Calculated properties

Crystal & Space group & lab value & Method & E_form [eV/atom] \\
\hline
rhombohedral AsSe2Zr2 & R-3m & - & r2SCAN+rVV10 & -1.46 \\
Mg4ZnPbBi2 & R3m & - & DFT (r2SCAN) & -0.17 \\
rhombohedral As2Au3NaRb2 & R-3m & - & r2SCAN+rVV10 & -0.50 \\
hexagonal AuDy2Ge3Mg2 & P63/mmc & - & DFT (r2SCAN) & -0.69 \\
orthorhombic Ag2S4Tl2Zr & C222 & - & r2SCAN+rVV10 & -0.75 \\
Li6Pt3Sn & R3m & - & DFT (r2SCAN) & -0.58 \\
trigonal ordered Cd0.5Zn0.5O & P3m1 & - & hybrid DFT (HSE06) & -1.23 \\
hexagonal NTa & P-62m & NTa (phase not stated): formation enthalpy -58.2 kcal/mol (298 K) & DFT (r2SCAN) & -1.36 \\
tetragonal Ga4Zr & I4/mmm & - & DFT (PBE) & -0.36 \\
monoclinic Au2Te4ThTl2 & C2/m & - & r2SCAN+rVV10 & -0.63 \\
MnFe2C & Pnma & - & DFT (r2SCAN) & 0.12 \\
orthorhombic BaGeOS2 & P212121 & - & r2SCAN+rVV10 & -1.79 \\
tetragonal Ga2Nb3Ti4 & I4/mmm & - & DFT (r2SCAN) & -0.27 \\
RbLi3Br4 & Pmn21 & - & r2SCAN+rVV10 & -1.75 \\
tetragonal InO4Tc & I41/a & - & DFT (r2SCAN) & -1.40 \\
tetragonal F4MoNa & I41md & - & DFT (r2SCAN) & -2.75 \\